formula	symmetry	theory	result
rhombohedral YWN3	R3c	r²SCAN	density ρ 8.55 g/cc
BiMgO(PO4)	P21/c	r²SCAN	me* along b 0.83 mₑ; me* (22° from [101]) 1.5 mₑ; conduction-band effective mass along the [10−1] axis 3.4 mₑ
trigonal La6CoGe2S14	P3	r²SCAN	atomic volume 23.6 Å3/atom
monoclinic Na2PaMoO6	C2/m	r²SCAN	magnetization M 0.00 μB/atom